Compound; Symmetry; Method; Formation energy [eV per atom]
ZrRuRhGa; F-43m; r2SCAN-L; -0.8